Simulation summary

When Ba3HfSn2O9 in #123 is calculated with mBJ, the hole mass (harmonic mean over directions) is 2.056 m_e.

We ran PBE+D3(BJ)+SOC on RbSnBr3 in #221 (under biaxial strain of -0.5% in the (111) plane) (remark: doubtful: the gap is so narrow that the bands may be inverted) and found that its hole mass (harmonic mean over directions) is 0.043 m_e.

When ordered Sn0.25Ge0.75Se in #6 (under biaxial strain of +0.75% in the (001) plane) is calculated with LDA, the hole mass (harmonic mean over directions) is 0.409 m_e.

When Ba2TiSnO6 in #225 is calculated with WC (remark: doubtful), the hole mass (harmonic mean over directions) is 1.106 m_e.

When Pb2HfSnO6 in I4mm is calculated with LDA, the hole mass (harmonic mean over directions) is 0.660 m_e.

When Ag3CuI4 in #215 ((110) biaxial strain, ε_∥ = +2.4%, ε_⊥ = 0) is calculated with GGA-PBE, the hole mass (harmonic mean over directions) is 0.520 m_e, the energy relative to the unstrained cell is 7.261 meV/atom and the mean in-plane stress, positive in tension is 1.376 GPa.

We ran GGA-PBE on PbSiO3 in #221 ((111) biaxial strain, ε_∥ = +1.6%, ε_⊥ = 0) and found that its hole mass (harmonic mean over directions) is 0.519 m_e, its energy relative to the unstrained cell is 7.952 meV/atom and its mean in-plane stress, positive in tension is 7.769 GPa.

We ran LDA on a two-dimensional crystal of GeS and found that its hole mass (harmonic mean over directions) is 0.185 m_e.

We ran r²SCAN on LiCuS in P63/mmc (+1% biaxial strain in the (0001) plane) and found that its hole mass (harmonic mean over directions) is 0.359 m_e, its energy relative to the unstrained cell is 2.172 meV/atom and its mean in-plane stress, positive in tension is 2.304 GPa.

We ran GGA-PBEsol on ordered LiTa0.5Nb0.5O3 in #148 (at p = 4 GPa) (remark: doubtful) and found that its hole mass (harmonic mean over directions) is 1.619 m_e.

When 3C-GeC (under biaxial strain of -1.5% in the (110) plane) is calculated with GFN1-xTB (tight binding), the hole mass (harmonic mean over directions) is 0.469 m_e, the energy relative to the unstrained cell is 6.388 meV/atom and the mean in-plane stress, positive in tension is -5.610 GPa.

We ran vdW-DF-C09 on ordered PbZr0.5Ti0.5O3 in #160 and found that its hole mass (harmonic mean over directions) is 0.646 m_e.

When Zn2SnGeO6 in R3 (+0.75% biaxial strain in the (0001) plane) is calculated with GGA-PBEsol, the hole mass (harmonic mean over directions) is 2.463 m_e.

When BAlN2 in #187 is calculated with rSCAN, the hole mass (harmonic mean over directions) is 1.057 m_e.

When ordered ZnS0.2Se0.8 in #160 (under biaxial strain of -0.5% in the (0001) plane) is calculated with GGA-PBEsol, the hole mass (harmonic mean over directions) is 0.252 m_e and the energy relative to the unstrained cell is 0.702 meV/atom.

We ran GGA-PBEsol on Li4GeCO6 in #5 and found that its hole mass (harmonic mean over directions) is 2.232 m_e.

We ran r²SCAN on Na2H6SeSO10 in #1 (remark: doubtful) and found that its hole mass (harmonic mean over directions) is 8.162 m_e.

When a two-dimensional crystal of GeSe is calculated with GGA-PBEsol, the hole mass (harmonic mean over directions) is 0.114 m_e.

We ran GFN1-xTB (tight binding) on ordered Ge0.1Si0.9 in #82 (in the unit cell of SnSi9) and found that its hole mass (harmonic mean over directions) is 0.280 m_e.

We ran GGA-PBEsol on SnGe2Si3N8 in Pm (at 15 GPa) (remark: doubtful) and found that its hole mass (harmonic mean over directions) is 1.232 m_e.

We ran r²SCAN on ordered Ge0.5Si0.5O2 in #216 (remark: doubtful) and found that its hole mass (harmonic mean over directions) is 1.720 m_e.

When BaPbTi2O6 in #107 ((001) biaxial strain, ε_∥ = +1.6%, ε_⊥ = 0) is calculated with GGA-PBEsol, the hole mass (harmonic mean over directions) is 0.965 m_e, the energy relative to the unstrained cell is 6.660 meV/atom and the mean in-plane stress, positive in tension is 5.469 GPa.

When tetragonal Zn3P2 ((001) biaxial strain, ε_∥ = +1.6%, ε_⊥ = 0) is calculated with GGA-PBE (remark: doubtful: the gap is so narrow that the bands may be inverted), the hole mass (harmonic mean over directions) is 0.188 m_e.

When RbCa4AsO3 in #187 (in the unit cell of KCa4AsO3) is calculated with revTPSS, the hole mass (harmonic mean over directions) is 2.195 m_e.

When Al3P2As in #156 (under biaxial strain of +0.8% in the (0001) plane) is calculated with revPBE+D3(BJ), the hole mass (harmonic mean over directions) is 0.325 m_e, the energy relative to the unstrained cell is 1.569 meV/atom and the mean in-plane stress, positive in tension is 1.510 GPa.

When Pb2ZrSnO6 in #8 is calculated with r²SCAN, the hole mass (harmonic mean over directions) is 0.697 m_e.

We ran revTPSS on 15R-SiC in R3m (+1.2% biaxial strain in the (0001) plane) and found that its hole mass (harmonic mean over directions) is 0.522 m_e, its energy relative to the unstrained cell is 5.226 meV/atom and its mean in-plane stress, positive in tension is 6.860 GPa. As measured, unstrained SiC (4H, P63mc) has a hole mass of 1 m_e (density-of-states).

When ordered Mg0.25Zn0.75O in #156 (under biaxial strain of +1% in the (11-20) plane) is calculated with LDA, the hole mass (harmonic mean over directions) is 0.626 m_e.

When BiSeCl in Pnma (+1.12% shear strain between [010] and [001]) is calculated with GGA-PBE, the hole mass (harmonic mean over directions) is 1.024 m_e.

We ran LDA on ordered Na0.25Rb0.75H in #47 (uniaxially strained by -0.5% along [010]) and found that its hole mass (harmonic mean over directions) is 0.631 m_e.

When ordered Na1.5Li0.5ZnS2 in #44 (uniaxially strained by +0.8% along [100]) is calculated with GGA-PBE (remark: doubtful), the hole mass (harmonic mean over directions) is 1.239 m_e.

When beta-Na3SbS4 is calculated with rSCAN, the hole mass (harmonic mean over directions) is 0.998 m_e.